Simulation summary

crystal	symmetry	case	functional	nearest-neighbour F–Ge distance, charge state +1 [angstrom]	displacement of F from the lattice site in charge state +1 [angstrom]	nearest-neighbour F–Ge distance, charge state -1 [angstrom]	displacement of F from the lattice site in charge state -1 [angstrom]
Ge4SeS3	P-1	F-for-S substitution (F_S), alloy with ordered site occupancy, 2i crystallographic site with 3 adjacent germanium atoms, 2.44 Å away on average	DD-RSH-CAM	1.99	0.64	1.81	1.04